Crystal, Symmetry, Method, Result
rhombohedral RhLaF₆, "R3̄, No. 148", DFT (r2SCAN), elastic constant C15 -10.8 GPa
triclinic NpH₃CPO₅, "P1̄, No. 2", r2SCAN+rVV10, elastic constant C24 -5.4 GPa; elastic constant C25 -6.5 GPa; elastic constant C26 -16.2 GPa; elastic constant C34 -9.5 GPa; elastic constant C35 -23.1 GPa; elastic constant C36 -2.7 GPa
tetragonal Al₅IrMg, "P4/mmm, No. 123", DFT (r2SCAN), elastic constant C11 207 GPa; elastic constant C12 36.5 GPa; elastic constant C13 83.0 GPa; elastic constant C33 113 GPa; elastic constant C44 61.6 GPa; elastic constant C66 17.9 GPa
hexagonal Ta₃PbS₆, "P6₃/mcm, No. 193", DFT (r2SCAN), elastic constant C11 178 GPa; elastic constant C12 49.7 GPa; elastic constant C13 26.9 GPa; elastic constant C33 109 GPa; elastic constant C44 28.5 GPa
monoclinic In₄Ba₅, "C2/m, No. 12", DFT (r2SCAN), elastic constant C46 0.5 GPa
HfSnO3, R-3, r2SCAN+rVV10, elastic constant C15 -3.8 GPa
Ca3Rh2Ga3, Pnma, DFT (r2SCAN), elastic constant C11 93.6 GPa; elastic constant C12 59.7 GPa; elastic constant C13 49.9 GPa; elastic constant C22 129 GPa; elastic constant C23 47.1 GPa; elastic constant C33 74.5 GPa
monoclinic Bi₂CuO₇S, "C2/c, No. 15", DFT (r2SCAN), elastic constant C44 12.3 GPa; elastic constant C55 42.5 GPa; elastic constant C66 22.8 GPa; elastic constant C15 14.8 GPa; elastic constant C25 6.2 GPa; elastic constant C35 -5.5 GPa
orthorhombic GaLa₂, "Pnma, No. 62", DFT (r2SCAN), elastic constant C11 68.3 GPa; elastic constant C12 23.9 GPa; elastic constant C13 25.3 GPa; elastic constant C22 67.1 GPa; elastic constant C23 36.1 GPa; elastic constant C33 68.6 GPa
FePS3, C2/m, r2SCAN+rVV10, elastic constant C44 8.6 GPa; elastic constant C55 8.6 GPa; elastic constant C66 37.1 GPa; elastic constant C15 1.9 GPa; elastic constant C25 -1.8 GPa; elastic constant C35 0.3 GPa
GeSe2, Fdd2, r2SCAN+rVV10, elastic constant C44 7.4 GPa; elastic constant C55 17.2 GPa; elastic constant C66 13.6 GPa
monoclinic V₃P₄O₁₆, "P2₁/c, No. 14", r2SCAN+U, elastic constant C44 43.9 GPa; elastic constant C55 31.2 GPa; elastic constant C66 48.0 GPa; elastic constant C15 16.2 GPa; elastic constant C25 -7.9 GPa; elastic constant C35 6.4 GPa
monoclinic MgBF₅, "C2/c, No. 15", DFT (r2SCAN), elastic constant C44 15.3 GPa; elastic constant C55 50.8 GPa; elastic constant C66 18.9 GPa; elastic constant C15 19.6 GPa; elastic constant C25 -3.1 GPa; elastic constant C35 -19.1 GPa
KCrP2S7, C2, DFT (r2SCAN), elastic constant C46 -0.2 GPa
tetragonal PN₄H₈I, "P4/nbm, No. 125", r2SCAN+rVV10, elastic constant C11 38.7 GPa; elastic constant C12 8.9 GPa; elastic constant C13 8.9 GPa; elastic constant C33 11.0 GPa; elastic constant C44 2.8 GPa; elastic constant C66 4.2 GPa
orthorhombic Ni₃La₄Si, "Pmm2, No. 25", DFT (r2SCAN), elastic constant C11 81.1 GPa; elastic constant C12 43.7 GPa; elastic constant C13 62.1 GPa; elastic constant C22 96.4 GPa; elastic constant C23 42.7 GPa; elastic constant C33 82.0 GPa